Computed values

compound  space group  case  method  remark  result
V_As near the interface of Al2O3 with cation-terminated In0.5Ga0.5As(001)  -  2.0 Å into the In0.5Ga0.5As from interface 1, the upper cation-terminated (001) face of In0.5Ga0.5As against Al2O3, at a site bonded to 2 Ga + 2 In, Fermi level at the VBM of In0.5Ga0.5As, against grey As  HISS  one site in one model; includes a wider rearrangement of the stack; not checked against measurements  formation energy, charge state +1 0.96 eV; formation energy, charge state 0 1.87 eV; formation energy, charge state -1 2.62 eV; formation energy, charge state -2 4.87 eV
CH2CH2I adsorbed on Rh(111) precovered with 1.9 acac per nm²  -  1.57 nm² cell, acac: acetylacetonate  RPBE//rev-vdW-DF2  the same calculation in rev-vdW-DF2 missed its lab check on clean surfaces; an adsorbed state may be short-lived  formation energy taking CH4(g), HI(g) and H2(g) as reference states 2.55 eV
H_i near a-SiO2 on β-Ga2O3(-201)  -  5.9 Å into the amorphous SiO2 from interface 2, bonded to 1 O at charge +1, bonded to 1 Si at charge -1, Fermi level at the VBM of β-Ga2O3, against H2 molecules  HISS  one site in one model; its depth differs with its charge; not checked against measurements  formation energy, charge state +1 -3.44 eV
RhAl  Pm-3m  neutral V_Al center, rich limits set by the pure elements or spontaneous vacancies, ignoring other compounds  r²SCAN  not checked against measurements  formation energy in the Rh-rich limit 0.00 eV; formation energy in the Al-rich limit 1.78 eV
AlCpCl adsorbed on Al-terminated NiAl(100)  -  -  r²SCAN+rVV10//rev-vdW-DF2  the same calculation in rev-vdW-DF2 missed its lab check; an adsorbate's ring lies on the surface, and has nearly left its metal  formation energy referenced to solid Al and gas-phase CH4, HCl and H2 2.89 eV
SiH3 on Ru(0001) precovered with C5HF6O2 (hfac) at 1.3 per nm²  -  1.59 nm² cell, hfac: hexafluoroacetylacetonate  r²SCAN+rVV10//rev-vdW-DF2  the same calculation in rev-vdW-DF2 missed its lab check on clean surfaces  E_f (vs. SiH4(g), H2(g)) -3.00 eV
Al(CH3)2 on the Al-terminated (110) surface of D0₂₃ ZrAl3  -  -  rev-vdW-DF2  this method missed its lab check; some starts fell apart, so it may be short-lived  E_form (ref. Al(s), CH4(g), H2(g)) 0.54 eV
an O vacancy near the interface of amorphous HfO2 on monolayer WS2  -  5.1 Å into the amorphous HfO2 from interface 2, at a site bonded to 3 Hf, Fermi level at the VBM of monolayer WS2, against O2 molecules  r²SCAN+rVV10  one site in one model; the defect moves or rebonds away from this site; not converged with the cell's size; a lower structure may be missing; not checked against measurements  formation energy, charge state +2 0.24 eV
interstitial Ga near the interface of amorphous SiO2 on amorphous InGaZnO4 (model 2)  -  7.0 Å into the amorphous InGaZnO4 from interface 2, bonded to 4 O at charge +3, Fermi level at the VBM of amorphous InGaZnO4, against α-Ga  HISS  one site in one model; includes a wider rearrangement of the stack; the defect moves or rebonds away from this site; not converged with the cell's size; a hybrid's energy for a metal is a doubtful reference; not checked against measurements  formation energy, charge state +3 -9.44 eV
one Cl atom replacing one O atom in amorphous Ga-Zn oxide (Ga:Zn atomic ratio 1:2)  -  at an O site originally bonded to Ga at 1.86 Å, Ga at 1.88 Å, Zn at 1.96 Å, Fermi level at the conduction band minimum, against ½Cl2 and ½O2  r²SCAN  a learned potential made the glass; not checked against measurements; one site in one model; includes a lasting rearrangement of the glass  formation energy of the defect in the +1 charge state 1.98 eV
interstitial carbon near the 4H-SiC(0001)/Al2O3 interface  -  0.5 Å into the amorphous Al2O3 from interface 2, the C face, (000-1), of 4H-SiC against Al2O3, bonded to 1 C + 3 Si at charge +2, bonded to 2 Al + 1 C + 1 Si at charge -4, Fermi level at the VBM of 4H-SiC, against graphite  HISS  one site in one model; includes a wider rearrangement of the stack; its depth differs with its charge; not checked against measurements  formation energy, charge state +2 -0.43 eV; formation energy, charge state +1 0.96 eV
near-interface O interstitial in the o-Hf0.5Zr0.5O2(100)/a-SiO2 stack  -  1.3 Å into the amorphous SiO2 from interface 1, bonded to 1 O + 1 Si at charge 0, bonded to 1 Hf + 1 Si at charge -2, Fermi level at the VBM of orthorhombic Hf0.5Zr0.5O2, against O2 molecules  HSE06  one site in one model; not checked against measurements  formation energy, charge state 0 0.92 eV; formation energy, charge state -1 3.75 eV; formation energy, charge state -2 5.30 eV